r²SCAN+rVV10 gives Cu2CdGeTe2Se2 in C2 a volume of 25.4 A^3/atom.

RPBE predicts that Al2Hf5N3 in R-3m (compare: mixture) has a GGA-RPBE atomic volume of 15.29 A^3/atom and a ΔE_f (RPBE) of -1.053 eV/atom.

As measured, Ge (Fd-3m) has a surface energy of 1.06 J/m² ((111) face). DFT (r2SCAN) gives the (111) surface plane of fcc germanium a specific surface energy of 0.34 J m⁻².

DFT (r2SCAN) gives Bi₂MnY₆ in No. 189 a net spin moment of 0.15 Bohr magnetons per atom.

DFT (r2SCAN) gives RhNiSi₂ in No. 26 a modulus of rigidity (G) of 92 GPa and a Young modulus of 238 GPa.

DFT (r2SCAN) predicts that ScCsTe₂ in No. 194 (spin-unpolarized) has a volume of 36.2 A^3/atom.

DFT (r2SCAN) predicts that the (100) surface plane of dicobalt germanide in No. 62 has a work function Φ of 4.55 eV.

r²SCAN+rVV10 predicts that AlCdSbS in No. 29 has a volume of 26.7 A^3/atom.

hybrid DFT (HSE06) gives MoIn₂₀Bi₁₁Se₄₈ in No. 1 a calculated minimum vertical gap between the valence and conduction bands of 1.82 eV.

r²SCAN+U gives pseudobrookite iron(III) titanate a net spin moment of 0.00 Bohr magnetons per atom.

DFT (r2SCAN) gives indium(II) oxide in No. 139 an optical dielectric constant calculated with r2SCAN of 5.25.

DFT (r2SCAN) predicts that PtMgO₃ in No. 148 has a modulus of rigidity (G) of 75 GPa and a Young modulus of 198 GPa.

DFT (r2SCAN) predicts that CoCrSi in No. 62 has a net spin moment of 0.00 Bohr magnetons per atom.

r²SCAN, against HSE06's band edges predicts that a Pd atom occupying a Si lattice site in sillenite-type bismuth silicon oxide has a defect donor level below the conduction band edge of 2.48 eV, an acceptor transition level relative to the valence band maximum of 1.13 eV and a depth ΔE of the deepest defect level from the closer of E_c and E_v of 1.67 eV.

r²SCAN+rVV10 gives MnLaSb₂ in No. 129 (elements: metals) (remark: another defect is cheaper) a formation energy of the most stable exchange antisite pair of 3.20 eV.

DFT (r2SCAN) gives Cu₃Ni₄ in No. 166 (remark: the magnetic order is undecided) a net spin moment of 0.00 Bohr magnetons per atom.